Calculated properties

[LDA] LaLiAuAg (space group R3m), on the lattice of LaPdAuAg: computed band-gap energy = 0.00 eV
[PBEsol] Zr3CuN4 (space group I4/mmm) (remark: without LO-TO splitting): highest optical phonon frequency at Γ = 505 cm^-1
[r2SCAN] Ga2SiSe (space group I-42d), (100) plane strained biaxially by -1% (remark: without LO-TO splitting): highest optical phonon frequency at Γ = 414 cm^-1
[PBEsol] GaCuCl4 (space group I-4), (001) plane strained biaxially by -1%: E(ε) − E(0) = 0.109 meV atom⁻¹, average of the two in-plane principal stresses (tension taken as positive) = -0.064 GPa